{"compound": "Pt₅TiMg₄", "space_group": "P4/mmm", "system": "(110) facet, 8.3 Å film", "method": "DFT (PBEsol)", "surface energy [J/m^2]": 1.67}
{"compound": "Ba2Si", "space_group": "Pnma", "system": "(001) surface, 5.0 Å film", "method": "WC", "remark": "doubtful: it includes the strain energy of another functional's geometry", "surface energy [J/m^2]": 0.35}
{"compound": "NbWGe2Si2", "space_group": "C2/m", "system": "(100) surface, 12.2 Å film", "method": "r2SCAN meta-GGA", "surface energy [J/m^2]": 1.74}
{"compound": "Gd₂Ge₂O₇ (gadolinium pyrogermanate)", "space_group": "C2/m", "system": "(110) facet, 11.1 Å film", "method": "rigid-ion Morse (force field)", "surface energy [J/m^2]": 0.90}
{"compound": "AuUCsSe₃", "space_group": "Cmcm", "system": "(110) facet, 12.0 Å film", "method": "MACE-MPA-0 (machine-learned potential)", "surface energy [J/m^2]": 0.36}
{"compound": "Al₄Ni₂PtRu", "space_group": "P4mm", "system": "(110) facet, 6.4 Å film", "method": "HSE06 hybrid DFT", "remark": "doubtful: it includes the strain energy of another functional's geometry", "surface energy [J/m^2]": 1.77}
{"compound": "HgAs₂", "space_group": "P-3m1", "system": "(11-20) facet, 9.2 Å film", "method": "HSE06 hybrid DFT", "remark": "doubtful: it includes the strain energy of another functional's geometry", "surface energy [J/m^2]": 0.01}
{"compound": "Cu₃AgPd₂", "space_group": "P4/mmm", "system": "(101) facet, 5.7 Å film", "method": "HSE06 hybrid DFT", "remark": "doubtful: it includes the strain energy of another functional's geometry", "surface energy [J/m^2]": 1.40}